NaLiAg6Ni2Pd2O12 (R3), temperature: 600, bands: hse06, carriers: electrons, doping: 19 by perturbation theory (r2SCAN+U) -> electronic dielectric constant supplied to AMSET 11.7
Hf4Zr6Rh9AuPb2Bi8 (P-4), temperature: 900, bands: hse06, carriers: electrons, doping: 19 by perturbation theory (r2SCAN) -> electronic dielectric constant supplied to AMSET 18.6
stannite Cu2ZnSiTe4, temperature: 900, bands: hse06, carriers: electrons, doping: 19 by perturbation theory (r2SCAN) -> electronic dielectric constant supplied to AMSET 11.2
SrPb4Se5 (P4/mmm) by perturbation theory (r2SCAN) -> electronic dielectric constant supplied to AMSET 13.9